PET-MAD-S 1.6 (machine-learned potential) gives Ta2Zr [I4/mmm, No. 139] (-1.5% [001] uniaxial strain) an energy relative to the unstrained structure of 0.729 meV/atom and an axial stress under uniaxial loading (tensile positive) of -0.799 GPa.

GFN1-xTB (tight binding) predicts that ordered Ga1.5Al0.5O3 [Cm, No. 8] ((010) plane strained biaxially by -1.5%, remaining dimensions unchanged) has an energy relative to the unstrained structure of 4.670 meV/atom and a mean in-plane stress (negative in compression) of -4.679 GPa.